First-principles data

## YCrO3 (space group Pnma)
r2SCAN+U results
rms vibrational amplitude of Y in the a direction at 298 K: 0.060 angstrom
b-axis RMS displacement of Y at 298 K: 0.065 angstrom
u_rms,∥c(Y, 298 K): 0.065 angstrom
rms vibrational amplitude of Cr in the a direction at 298 K: 0.053 angstrom
b-axis RMS displacement of Cr at 298 K: 0.052 angstrom
u_rms,∥c(Cr, 298 K): 0.054 angstrom

## RhSn2 (space group Cmce)
r²SCAN results
density of states at the Fermi level with spin-orbit coupling: 0.30 per eV per atom